Relaxed structures from a DFT study of the reaction O-V(NMe2)3* → O-VH(NMe2)2* + MeN=CH2 (β-hydride elimination; following O-H* + V(NMe2)4 → O-V(NMe2)3* + HNMe2; the grafted V is bonded to one O of the surface) on α-cristobalite SiO2(101) with 4.9 single silanols per nm²

They can include metastable forms and reference structures, such as a clean host or a free molecule. Learned potentials proposed many of the starting structures, and made any amorphous part.

A slab (C6H33N3O64Si32V, net moment 1 μB), relaxed in r2SCAN+rVV10 with the first 40 atoms held:
139
Lattice="12.8567 0 0 -2.0524 12.6918 0 0 0 25" pbc="T T F"
H 7.08 2.814 6
H 3.353 5.987 6
H -0.375 9.16 6
H 8.755 12.333 6
H 1.73 0.184 6.474
H 10.859 3.357 6.474
H 7.132 6.53 6.474
H 3.405 9.703 6.474
O 5.86 1.102 7.332
O 2.133 4.275 7.332
O 11.262 7.448 7.332
O 7.535 10.621 7.332
Si 6.589 2.542 7.355
Si 2.862 5.715 7.355
Si -0.866 8.888 7.355
Si 8.264 12.061 7.355
Si 2.254 0.294 7.843
O 9.266 0.518 7.774
Si 11.383 3.467 7.843
O 5.539 3.691 7.774
Si 7.656 6.64 7.843
O 1.812 6.864 7.774
Si 3.929 9.813 7.843
O 10.942 10.037 7.774
O 0 2.816 7.898
O 9.129 5.989 7.898
O 5.402 9.162 7.898
O 1.675 12.335 7.898
Si 5.232 0.017 8.345
O 2.383 1.84 8.29
Si 1.505 3.19 8.345
O 11.512 5.013 8.29
Si 10.634 6.363 8.345
O 7.785 8.186 8.29
Si 6.907 9.536 8.345
O 4.058 11.358 8.29
O 7.806 2.577 8.414
O 4.078 5.75 8.414
O 0.351 8.923 8.414
O 9.48 12.096 8.414
Si 9.107 1.72 8.853
O 10.408 2.677 8.863
Si 5.377 4.891 8.855
O 6.68 5.846 8.864
Si 1.65 8.066 8.854
O 2.955 9.018 8.864
Si 10.777 11.238 8.852
O -0.775 12.191 8.865
O 5.263 0.646 9.83
O 1.526 3.841 9.818
O 10.666 7.003 9.823
O 6.916 10.168 9.829
O 10.554 10.671 10.348
O 8.933 1.156 10.357
O 5.182 4.314 10.353
O 1.45 7.502 10.355
O 0.104 2.139 11.221
O 9.181 5.342 11.213
O 1.76 11.662 11.234
Si 4.603 0.382 11.278
Si 0.86 3.572 11.255
Si 9.98 6.752 11.254
O 5.471 8.512 11.269
Si 6.257 9.931 11.28
O 3.582 1.595 11.608
O -0.179 4.759 11.601
O 8.967 7.961 11.585
O 5.247 11.142 11.623
Si 9.404 1.376 11.892
Si 5.65 4.518 11.891
Si 1.915 7.703 11.894
Si 11.063 10.853 11.874
O 7.127 3.918 12.136
O 3.384 7.08 12.131
O -0.327 10.222 12.055
O 10.877 0.77 12.151
O 9.518 2.944 12.268
O 5.758 6.083 12.27
O 2.026 9.254 12.315
O -1.675 12.414 12.281
O 5.757 0.401 12.41
Si 12.431 1.119 12.373
O 2.026 3.606 12.374
Si 8.67 4.312 12.363
O 11.128 6.75 12.394
Si 4.927 7.463 12.385
O 7.431 9.942 12.393
Si 1.203 10.654 12.387
Si 3.335 2.726 12.738
Si -0.403 5.889 12.741
Si 8.746 9.073 12.744
O 8.35 0.605 12.836
O 4.609 3.719 12.842
O 0.861 6.892 12.825
O 10.021 10.067 12.839
Si 5.053 12.268 12.78
O -0.174 1.827 13.824
O 8.889 5.028 13.816
O 1.406 11.374 13.801
O 5.101 8.121 13.864
H 0.75 1.825 14.117
O 2.936 2.012 14.15
H 9.791 4.983 14.163
O -0.731 5.171 14.168
H 8.668 7.396 14.222
H 6.006 8.272 14.165
O 8.437 8.331 14.161
O 4.941 11.591 14.247
H 3.314 1.141 14.323
H -0.408 4.271 14.288
H 4.388 10.806 14.33
H 1.243 8.093 15.089
H 10.66 11.588 15.083
H 2.952 7.688 15.202
H 5.103 0.375 15.328
H 10.949 9.114 15.305
V 1.244 10.886 15.6
C 2.118 8.156 15.739
H -0.95 12.646 15.773
N -0.544 10.592 15.946
C -1.48 11.702 15.906
C -1.222 9.326 16.136
N 2.432 9.534 16.06
H -0.509 8.507 16.221
H 4.503 9.203 16.265
C 4.764 0.543 16.353
H 4.429 1.584 16.452
H 1.918 7.562 16.643
N 1.656 12.304 16.708
C 3.666 9.661 16.808
H 10.801 11.76 16.84
H 5.643 0.414 17.002
H 3.906 10.709 16.988
H 11.035 9.348 17.056
H 3.59 9.151 17.78
C 1.229 12.449 18.083
H 2.942 0.782 18.281
H 0.411 11.763 18.297
H 2.051 12.236 18.781

A slab (C4H28N2O64Si32V, net moment 1 μB), relaxed in r2SCAN+rVV10 with the first 40 atoms held:
131
Lattice="12.8567 0 0 -2.0524 12.6918 0 0 0 25" pbc="T T F"
H 7.08 2.814 6
H 3.353 5.987 6
H -0.375 9.16 6
H 8.755 12.333 6
H 1.73 0.184 6.474
H 10.859 3.357 6.474
H 7.132 6.53 6.474
H 3.405 9.703 6.474
O 5.86 1.102 7.332
O 2.133 4.275 7.332
O 11.262 7.448 7.332
O 7.535 10.621 7.332
Si 6.589 2.542 7.355
Si 2.862 5.715 7.355
Si -0.866 8.888 7.355
Si 8.264 12.061 7.355
Si 2.254 0.294 7.843
O 9.266 0.518 7.774
Si 11.383 3.467 7.843
O 5.539 3.691 7.774
Si 7.656 6.64 7.843
O 1.812 6.864 7.774
Si 3.929 9.813 7.843
O 10.942 10.037 7.774
O 0 2.816 7.898
O 9.129 5.989 7.898
O 5.402 9.162 7.898
O 1.675 12.335 7.898
Si 5.232 0.017 8.345
O 2.383 1.84 8.29
Si 1.505 3.19 8.345
O 11.512 5.013 8.29
Si 10.634 6.363 8.345
O 7.785 8.186 8.29
Si 6.907 9.536 8.345
O 4.058 11.358 8.29
O 7.806 2.577 8.414
O 4.078 5.75 8.414
O 0.351 8.923 8.414
O 9.48 12.096 8.414
Si 10.776 11.238 8.848
Si 9.108 1.72 8.853
O 10.408 2.678 8.863
Si 5.377 4.891 8.855
O 6.68 5.847 8.864
Si 1.649 8.064 8.852
O 2.953 9.018 8.865
O -0.775 12.189 8.866
O 5.244 0.659 9.828
O 1.535 3.84 9.818
O 10.673 7.011 9.82
O 6.919 10.161 9.833
O 1.447 7.479 10.345
O 10.538 10.664 10.338
O 8.948 1.153 10.357
O 5.189 4.314 10.354
O 0.141 2.128 11.23
O 9.218 5.332 11.207
O 1.78 11.657 11.226
Si 4.61 0.387 11.288
Si 0.889 3.565 11.263
Si 10.003 6.747 11.256
O 5.493 8.512 11.299
Si 6.279 9.929 11.294
O -0.153 4.747 11.617
O 8.983 7.946 11.603
O 5.277 11.143 11.639
O 3.585 1.577 11.676
Si 9.438 1.37 11.887
Si 5.68 4.513 11.886
Si 1.937 7.67 11.877
Si 11.074 10.833 11.853
O -0.314 10.187 11.987
O 10.91 0.759 12.14
O 7.16 3.91 12.11
O 3.407 7.046 12.096
O 9.554 2.937 12.264
O 5.791 6.077 12.27
O 2.058 9.23 12.271
Si 1.212 10.607 12.325
O -1.642 12.391 12.268
O 5.783 0.4 12.398
Si 12.466 1.099 12.371
O 2.056 3.602 12.378
Si 8.701 4.303 12.354
O 11.161 6.75 12.387
Si 4.94 7.444 12.391
O 7.463 9.94 12.398
Si -0.378 5.885 12.748
O 8.387 0.602 12.837
Si 3.363 2.737 12.787
O 4.652 3.714 12.847
O 0.893 6.881 12.835
Si 8.772 9.065 12.757
O 10.054 10.053 12.842
Si 5.078 12.281 12.783
O -0.138 1.779 13.834
O 8.909 5.018 13.808
O 1.369 11.286 13.768
O 5.059 8.076 13.886
H 0.789 1.827 14.117
O 2.937 2.128 14.23
H 9.809 4.972 14.161
O -0.725 5.182 14.178
H 8.683 7.399 14.242
H 5.947 8.284 14.2
O 8.471 8.338 14.181
H -0.359 4.304 14.334
O 4.956 11.632 14.261
H 4.232 11.014 14.409
H 3.477 1.495 14.734
H -1.104 12.1 14.869
H 3.123 8.344 15.63
H 10.79 10.814 15.606
V 1.354 11.392 15.574
H 1.382 8.666 15.688
C -1.375 11.637 15.822
H 3.872 0.252 15.988
C 2.332 8.845 16.2
N 2.593 10.272 16.31
H -1.902 12.39 16.42
H 4.686 10.072 16.513
N -0.187 11.162 16.513
C 3.837 10.582 16.986
H 4.023 11.654 16.966
H 2.274 8.38 17.192
H -1.155 9.708 17.678
C -0.455 10.545 17.791
H 3.792 10.251 18.032
H 0.47 10.179 18.233
H -0.909 11.267 18.48

A slab (C4H28N2O64Si32V, net moment 1 μB), relaxed in r2SCAN+rVV10 with the first 40 atoms held:
131
Lattice="12.8567 0 0 -2.0524 12.6918 0 0 0 25" pbc="T T F"
H 7.08 2.814 6
H 3.353 5.987 6
H -0.375 9.16 6
H 8.755 12.333 6
H 1.73 0.184 6.474
H 10.859 3.357 6.474
H 7.132 6.53 6.474
H 3.405 9.703 6.474
O 5.86 1.102 7.332
O 2.133 4.275 7.332
O 11.262 7.448 7.332
O 7.535 10.621 7.332
Si 6.589 2.542 7.355
Si 2.862 5.715 7.355
Si -0.866 8.888 7.355
Si 8.264 12.061 7.355
Si 2.254 0.294 7.843
O 9.266 0.518 7.774
Si 11.383 3.467 7.843
O 5.539 3.691 7.774
Si 7.656 6.64 7.843
O 1.812 6.864 7.774
Si 3.929 9.813 7.843
O 10.942 10.037 7.774
O 0 2.816 7.898
O 9.129 5.989 7.898
O 5.402 9.162 7.898
O 1.675 12.335 7.898
Si 5.232 0.017 8.345
O 2.383 1.84 8.29
Si 1.505 3.19 8.345
O 11.512 5.013 8.29
Si 10.634 6.363 8.345
O 7.785 8.186 8.29
Si 6.907 9.536 8.345
O 4.058 11.358 8.29
O 7.806 2.577 8.414
O 4.078 5.75 8.414
O 0.351 8.923 8.414
O 9.48 12.096 8.414
Si 10.776 11.238 8.848
Si 9.108 1.72 8.853
O 10.408 2.678 8.863
Si 5.377 4.891 8.855
O 6.68 5.847 8.864
Si 1.649 8.064 8.852
O 2.953 9.018 8.865
O -0.774 12.19 8.866
O 5.241 0.655 9.83
O 1.535 3.841 9.817
O 10.672 7.012 9.82
O 6.921 10.161 9.832
O 1.445 7.478 10.345
O 10.54 10.664 10.339
O 8.947 1.153 10.356
O 5.191 4.317 10.356
O 0.14 2.128 11.227
O 9.214 5.335 11.208
O 1.777 11.658 11.238
Si 4.609 0.387 11.292
Si 0.887 3.566 11.261
Si 10.001 6.749 11.256
O 5.489 8.513 11.295
Si 6.277 9.929 11.291
O -0.158 4.747 11.613
O 8.981 7.949 11.602
O 5.274 11.145 11.631
O 3.587 1.58 11.679
Si 9.436 1.371 11.887
Si 5.679 4.517 11.889
Si 1.934 7.668 11.876
Si 11.072 10.835 11.855
O -0.316 10.189 11.998
O 10.909 0.761 12.14
O 7.158 3.914 12.116
O 3.404 7.045 12.093
O 9.552 2.939 12.261
O 5.789 6.081 12.275
O 2.056 9.227 12.273
Si 1.211 10.605 12.336
O -1.644 12.393 12.268
O 5.784 0.402 12.399
Si 12.464 1.102 12.37
O 2.054 3.605 12.376
Si 8.7 4.305 12.356
O 11.158 6.751 12.386
Si 4.936 7.448 12.39
O 7.457 9.94 12.397
Si -0.382 5.883 12.746
O 8.385 0.604 12.837
Si 3.361 2.741 12.788
O 4.649 3.718 12.849
O 0.891 6.877 12.833
Si 8.768 9.067 12.756
O 10.048 10.057 12.84
Si 5.079 12.279 12.778
O -0.14 1.785 13.831
O 8.915 5.018 13.81
O 1.373 11.274 13.783
O 5.052 8.089 13.882
H 0.787 1.833 14.115
O 2.931 2.135 14.231
H 9.817 4.973 14.157
O -0.732 5.176 14.174
H 8.689 7.404 14.245
H 5.943 8.274 14.203
O 8.464 8.34 14.18
H -0.368 4.297 14.327
O 4.962 11.617 14.251
H 4.306 10.922 14.363
H 3.47 1.506 14.741
H -1.119 12.092 14.847
H 10.785 10.814 15.612
V 1.358 11.411 15.586
H 3.065 8.335 15.728
H 1.33 8.677 15.842
C -1.386 11.647 15.81
H 3.868 0.28 15.986
C 2.302 8.865 16.309
N 2.578 10.292 16.355
H -1.918 12.407 16.393
H 4.667 10.043 16.528
N -0.194 11.192 16.509
H 4.063 11.674 16.877
C 3.846 10.613 16.98
H 2.281 8.438 17.32
H -1.149 9.743 17.691
C -0.464 10.593 17.795
H 3.817 10.361 18.048
H 0.463 10.25 18.252
H -0.936 11.32 18.467

A slab (C4H28N2O64Si32V, net moment 1 μB), relaxed in r2SCAN+rVV10 with the first 40 atoms held:
131
Lattice="12.8567 0 0 -2.0524 12.6918 0 0 0 25" pbc="T T F"
H 7.08 2.814 6
H 3.353 5.987 6
H -0.375 9.16 6
H 8.755 12.333 6
H 1.73 0.184 6.474
H 10.859 3.357 6.474
H 7.132 6.53 6.474
H 3.405 9.703 6.474
O 5.86 1.102 7.332
O 2.133 4.275 7.332
O 11.262 7.448 7.332
O 7.535 10.621 7.332
Si 6.589 2.542 7.355
Si 2.862 5.715 7.355
Si -0.866 8.888 7.355
Si 8.264 12.061 7.355
Si 2.254 0.294 7.843
O 9.266 0.518 7.774
Si 11.383 3.467 7.843
O 5.539 3.691 7.774
Si 7.656 6.64 7.843
O 1.812 6.864 7.774
Si 3.929 9.813 7.843
O 10.942 10.037 7.774
O 0 2.816 7.898
O 9.129 5.989 7.898
O 5.402 9.162 7.898
O 1.675 12.335 7.898
Si 5.232 0.017 8.345
O 2.383 1.84 8.29
Si 1.505 3.19 8.345
O 11.512 5.013 8.29
Si 10.634 6.363 8.345
O 7.785 8.186 8.29
Si 6.907 9.536 8.345
O 4.058 11.358 8.29
O 7.806 2.577 8.414
O 4.078 5.75 8.414
O 0.351 8.923 8.414
O 9.48 12.096 8.414
Si 5.381 4.895 8.848
Si 10.773 11.238 8.847
Si 9.104 1.719 8.851
O 10.41 2.671 8.865
O 6.682 5.851 8.863
Si 1.649 8.065 8.855
O 2.953 9.018 8.864
O -0.774 12.186 8.868
O 5.237 0.628 9.845
O 1.54 3.789 9.844
O 10.691 7.009 9.819
O 6.951 10.175 9.823
O 8.89 1.154 10.347
O 5.212 4.328 10.348
O 10.504 10.668 10.332
O 1.455 7.496 10.357
O 9.317 5.245 11.183
O 5.497 8.485 11.202
Si 4.63 0.367 11.323
O 0.156 2.074 11.286
Si 0.924 3.502 11.306
Si 10.042 6.69 11.252
Si 6.293 9.894 11.263
O 1.78 11.647 11.291
O 8.966 7.839 11.605
O 5.283 11.091 11.628
O 3.631 1.572 11.724
O -0.117 4.692 11.657
Si 11.054 10.778 11.845
Si 9.425 1.313 11.866
Si 5.728 4.539 11.868
Si 1.948 7.672 11.89
O -0.33 10.13 11.912
O 10.894 0.664 12.004
O 7.203 3.923 12.083
O 3.43 7.064 12.089
O 9.569 2.866 12.296
Si 8.754 4.256 12.344
O 5.839 6.104 12.26
Si 4.968 7.459 12.345
O 2.042 9.225 12.326
Si 1.162 10.583 12.348
O -1.668 12.317 12.336
O 5.816 0.355 12.421
Si 12.422 1.024 12.374
O 2.083 3.532 12.43
O 11.2 6.722 12.38
O 7.461 9.861 12.384
Si 8.763 8.976 12.738
O 8.401 0.539 12.84
Si 3.449 2.747 12.834
O 4.695 3.771 12.828
Si -0.345 5.852 12.761
O 0.926 6.847 12.84
O 10.053 9.949 12.814
Si 5.097 12.209 12.789
O 8.964 4.999 13.787
O 5.134 8.172 13.805
O 1.178 11.247 13.812
O 12.553 1.696 13.851
H 9.864 4.951 14.14
O -0.71 5.175 14.2
H 8.669 7.317 14.225
H 6.031 8.192 14.162
O 8.46 8.259 14.171
H 4.753 10.561 14.238
O 4.966 11.501 14.24
O 3.379 2.197 14.348
H -0.324 4.311 14.38
H 0.324 1.255 14.455
H 2.627 1.648 14.635
H 1.569 0.569 15.215
H -1.263 8.672 15.284
H 9.8 10.327 15.32
V 0.353 11.788 15.328
H 4.829 0.094 15.498
H 10.204 12.036 15.586
N -1.038 10.708 15.781
H 0.331 9.117 15.921
C 10.408 11.017 15.911
C -0.742 9.305 16.014
C 2.651 12.581 16.565
N 1.334 12.019 16.835
H 3.443 11.888 16.866
H -1.059 8.996 17.018
H 10.098 10.922 16.96
H 4.832 0.835 17.103
C 1.085 11.722 18.224
H 0.093 11.288 18.343
H 1.833 11.019 18.611
H 1.144 12.635 18.828

A slab (C6H33N3O64Si32V, net moment 1 μB), relaxed in r2SCAN+rVV10 with the first 40 atoms held:
139
Lattice="12.8567 0 0 -2.0524 12.6918 0 0 0 25" pbc="T T F"
H 7.08 2.814 6
H 3.353 5.987 6
H -0.375 9.16 6
H 8.755 12.333 6
H 1.73 0.184 6.474
H 10.859 3.357 6.474
H 7.132 6.53 6.474
H 3.405 9.703 6.474
O 5.86 1.102 7.332
O 2.133 4.275 7.332
O 11.262 7.448 7.332
O 7.535 10.621 7.332
Si 6.589 2.542 7.355
Si 2.862 5.715 7.355
Si -0.866 8.888 7.355
Si 8.264 12.061 7.355
Si 2.254 0.294 7.843
O 9.266 0.518 7.774
Si 11.383 3.467 7.843
O 5.539 3.691 7.774
Si 7.656 6.64 7.843
O 1.812 6.864 7.774
Si 3.929 9.813 7.843
O 10.942 10.037 7.774
O 0 2.816 7.898
O 9.129 5.989 7.898
O 5.402 9.162 7.898
O 1.675 12.335 7.898
Si 5.232 0.017 8.345
O 2.383 1.84 8.29
Si 1.505 3.19 8.345
O 11.512 5.013 8.29
Si 10.634 6.363 8.345
O 7.785 8.186 8.29
Si 6.907 9.536 8.345
O 4.058 11.358 8.29
O 7.806 2.577 8.414
O 4.078 5.75 8.414
O 0.351 8.923 8.414
O 9.48 12.096 8.414
Si 9.107 1.72 8.853
O 10.408 2.677 8.863
Si 5.377 4.891 8.855
O 6.68 5.846 8.864
Si 1.65 8.066 8.854
O 2.955 9.018 8.864
Si 10.777 11.238 8.852
O -0.775 12.191 8.865
O 5.26 0.643 9.832
O 1.526 3.84 9.818
O 10.666 7.004 9.823
O 6.917 10.168 9.829
O 10.552 10.669 10.346
O 8.934 1.156 10.357
O 5.182 4.317 10.355
O 1.45 7.501 10.355
O 0.105 2.137 11.221
O 9.182 5.342 11.211
O 1.758 11.663 11.243
Si 4.602 0.382 11.281
Si 0.86 3.571 11.255
Si 9.979 6.751 11.253
O 5.469 8.512 11.265
Si 6.256 9.93 11.278
O 3.584 1.597 11.611
O -0.18 4.757 11.602
O 8.965 7.96 11.584
O 5.247 11.141 11.622
Si 9.405 1.377 11.892
Si 5.651 4.521 11.893
Si 1.913 7.702 11.894
Si 11.061 10.85 11.873
O 7.128 3.921 12.137
O 3.383 7.08 12.132
O -0.329 10.218 12.052
O 10.877 0.77 12.152
O 9.518 2.945 12.268
O 5.758 6.086 12.274
O 2.025 9.253 12.316
O -1.676 12.411 12.279
O 5.759 0.402 12.412
Si 12.432 1.117 12.373
O 2.026 3.605 12.375
Si 8.671 4.313 12.363
O 11.128 6.75 12.394
Si 4.926 7.465 12.384
O 7.429 9.94 12.393
Si 1.199 10.65 12.391
Si 3.336 2.728 12.74
Si -0.404 5.888 12.741
Si 8.744 9.071 12.743
O 8.348 0.607 12.835
O 4.609 3.722 12.842
O 0.86 6.89 12.825
O 10.019 10.064 12.838
Si 5.054 12.267 12.779
O -0.174 1.825 13.824
O 8.892 5.03 13.815
O 1.393 11.364 13.809
O 5.101 8.131 13.861
H 0.751 1.829 14.115
O 2.938 2.019 14.155
H 9.794 4.985 14.162
O -0.734 5.172 14.169
H 8.668 7.393 14.221
H 6.008 8.259 14.167
O 8.433 8.327 14.159
O 4.942 11.584 14.243
H 3.326 1.155 14.341
H -0.407 4.274 14.293
H 4.461 10.752 14.303
H 10.612 11.53 15.049
H 2.88 7.631 15.239
H 1.164 8.015 15.162
H 10.926 9.063 15.348
H 5.087 0.318 15.374
V 1.208 10.874 15.603
H -0.983 12.619 15.658
C 2.055 8.106 15.784
N -0.58 10.576 15.932
C -1.513 11.685 15.851
N 2.363 9.494 16.059
H 4.441 9.17 16.199
C -1.257 9.319 16.176
H -0.543 8.509 16.313
C 4.729 0.502 16.391
H 4.416 1.551 16.473
H 1.89 7.534 16.71
N 1.594 12.291 16.731
C 3.625 9.648 16.756
H 10.786 11.796 16.791
H 3.872 10.7 16.893
H 5.592 0.362 17.058
H 10.987 9.387 17.085
H 3.586 9.172 17.747
C 1.153 12.442 18.1
H 2.89 0.784 18.296
H 0.313 11.778 18.301
H 1.958 12.206 18.811

A slab (C4H28N2O64Si32V, net moment 1 μB), relaxed in r2SCAN+rVV10 with the first 40 atoms held:
131
Lattice="12.8567 0 0 -2.0524 12.6918 0 0 0 25" pbc="T T F"
H 7.08 2.814 6
H 3.353 5.987 6
H -0.375 9.16 6
H 8.755 12.333 6
H 1.73 0.184 6.474
H 10.859 3.357 6.474
H 7.132 6.53 6.474
H 3.405 9.703 6.474
O 5.86 1.102 7.332
O 2.133 4.275 7.332
O 11.262 7.448 7.332
O 7.535 10.621 7.332
Si 6.589 2.542 7.355
Si 2.862 5.715 7.355
Si -0.866 8.888 7.355
Si 8.264 12.061 7.355
Si 2.254 0.294 7.843
O 9.266 0.518 7.774
Si 11.383 3.467 7.843
O 5.539 3.691 7.774
Si 7.656 6.64 7.843
O 1.812 6.864 7.774
Si 3.929 9.813 7.843
O 10.942 10.037 7.774
O 0 2.816 7.898
O 9.129 5.989 7.898
O 5.402 9.162 7.898
O 1.675 12.335 7.898
Si 5.232 0.017 8.345
O 2.383 1.84 8.29
Si 1.505 3.19 8.345
O 11.512 5.013 8.29
Si 10.634 6.363 8.345
O 7.785 8.186 8.29
Si 6.907 9.536 8.345
O 4.058 11.358 8.29
O 7.806 2.577 8.414
O 4.078 5.75 8.414
O 0.351 8.923 8.414
O 9.48 12.096 8.414
Si 10.778 11.239 8.849
Si 9.109 1.72 8.853
O 10.408 2.678 8.863
Si 5.377 4.892 8.857
O 6.681 5.846 8.864
Si 1.648 8.064 8.853
O 2.953 9.017 8.865
O -0.775 12.192 8.865
O 5.24 0.645 9.837
O 1.52 3.853 9.81
O 10.67 7.007 9.821
O 6.932 10.163 9.83
O 1.437 7.48 10.344
O 10.558 10.67 10.344
O 8.947 1.154 10.357
O 5.185 4.329 10.364
O 0.131 2.139 11.23
O 9.204 5.335 11.213
O 5.48 8.494 11.249
Si 4.607 0.377 11.3
Si 0.869 3.582 11.251
Si 9.991 6.75 11.253
Si 6.266 9.912 11.274
O 1.763 11.657 11.251
O -0.181 4.757 11.606
O 8.969 7.951 11.586
O 5.257 11.124 11.609
O 3.588 1.578 11.681
Si 9.421 1.372 11.892
Si 5.662 4.525 11.902
Si 1.919 7.678 11.878
Si 11.068 10.85 11.868
O 7.141 3.926 12.133
O 3.391 7.056 12.091
O -0.328 10.205 12.056
O 10.897 0.776 12.159
O 9.526 2.939 12.273
O 2.053 3.639 12.345
O 5.768 6.087 12.304
O 2.039 9.233 12.274
O -1.66 12.407 12.281
O 5.781 0.383 12.413
Si 12.454 1.118 12.38
Si 8.686 4.311 12.364
O 11.142 6.761 12.392
Si 4.923 7.461 12.376
O 7.428 9.919 12.4
Si 1.209 10.62 12.376
Si -0.398 5.89 12.745
Si 8.752 9.062 12.746
O 8.367 0.59 12.828
Si 3.337 2.75 12.769
O 0.876 6.881 12.831
O 10.018 10.069 12.829
Si 5.075 12.245 12.769
O 4.633 3.716 12.858
O -0.138 1.818 13.833
O 8.907 5.028 13.816
O 5.057 8.164 13.84
O 1.417 11.292 13.81
H 0.799 1.882 14.085
O 2.855 2.15 14.201
H 9.811 4.986 14.158
O -0.748 5.175 14.168
H 8.694 7.388 14.227
H 5.947 8.229 14.207
O 8.477 8.327 14.171
O 4.973 11.545 14.226
H -0.398 4.289 14.311
H 4.634 10.644 14.26
H 3.238 1.368 14.634
H 11.375 9.145 14.825
H 10.275 11.283 15.102
H 0.147 8.902 15.503
H 5.488 0.034 15.561
V 1.035 11.369 15.599
C -0.828 9.373 15.674
N -0.672 10.81 15.843
H 5.047 1.72 15.902
C 10.938 11.535 15.937
H -1.743 12.611 15.915
N 3.541 0.295 16.34
C 4.947 0.684 16.252
H -1.25 8.917 16.577
H 1.94 10.386 16.576
H 2.751 2.153 16.939
H 10.413 11.286 16.868
H 5.426 0.611 17.234
C 2.783 1.108 17.271
H 1.763 0.739 17.361
H 3.247 1.082 18.264
